Computed values

Calculations on PbZnSe$_{2}$ in P$\bar{6}$m2, No. 187 with PBE+D3(BJ) yield a volume per atom of 30.8 Å^3/atom.

Calculations on OsGe in P2$_{1}$3, No. 198 (+1.6% biaxial (111) strain at constant perpendicular cell length) with DFT (PBEsol) yield an energy relative to the unstrained structure of 10.97 meV atom⁻¹ and a mean in-plane normal stress in the tension-positive convention of 7.268 GPa.

With DFT (PBEsol), we obtain for Fe$_{2}$Ga in Cmmm, No. 65 (P = 3 GPa) a volume per atom of 11.6 Å^3/atom.

Calculations on InGa$_{3}$NAs$_{3}$ in Pmm2, No. 25 with DFT (PBE) yield a volume per atom of 21.5 Å^3/atom.

Calculations on alpha-trigermanium tetranitride ((0001) plane strained biaxially by -0.8%) with DFT (PBEsol) yield an electron effective mass of 0.25 m0.

Calculations on K$_{3}$TaNb$_{2}$O$_{9}$ in P4mm, No. 99 (+2% axial strain in the [110] direction) with DFT (PBEsol) yield a calculated band gap E$_{g}$ of 1.49 eV.

Calculations on WHfO$_{4}$ in Pnc2, No. 30 with DFT (PBEsol) yield a ΔE$_{f}$ of -2.62 eV/atom.

Calculations on hexagonal diamond elemental silicon in P6$_{3}$/mmc, No. 194 with GFN1-xTB (tight binding) yield a K$_{0}$ of 83 GPa. Measurements on Si (phase not stated) find a bulk modulus of 99.2 GPa (single crystal, 77.2 K, from single-crystal elastic constants).

Calculations on HfNb4C5 in R-3m (+1.2% biaxial strain in the (0001) plane) with MACE-MPA-0 (machine-learned potential) yield an energy relative to the unstrained structure of 5.590 meV atom⁻¹ and a mean in-plane normal stress in the tension-positive convention of 6.340 GPa.

Calculations on 2H-carborundum with DFT (PBEsol) yield a harmonic mean of the directional hole effective masses of 0.720 m0. Measurements on SiC (α, P63mc) find a hole mass of 1 m_e (weighted average).

Calculations on Y$_{3}$Pt$_{2}$Ga$_{9}$ in Immm, No. 71 ((100) plane strained biaxially by +0.5%) with DFT (PBE) yield a volume per atom of 18.9 Å^3/atom.

With PET-OMat-S (machine-learned potential), we obtain for Pd$_{4}$GeSi$_{3}$ in Pm, No. 6 a lowest zone-centre optic mode frequency (negative when imaginary) of 81.31 cm^-1.

With r2SCAN meta-GGA, we obtain for CaCdZn$_{10}$ in P6/mmm, No. 191 (remark: doubtful) an electronic DOS in a window of about ±0.4 eV centered on the Fermi energy of 0.324 states/eV per atom.

With DFT (PBEsol), we obtain for a sheet of HfSnSe4 (on the lattice of HfSnS4) (remark: without LO-TO splitting) a highest Γ-point phonon frequency of 243 cm^-1.

With DFT (PBE), we obtain for 6R-calcium disilicide in R$\bar{3}$m, No. 166 a density of states at the Fermi energy of 0.161 states/eV per atom.

With DFT (PBE), we obtain for SnSi5C2Ge4 in Cm (+2.4% uniaxial strain along [100]) a calculated band gap E$_{g}$ of 0.00 eV.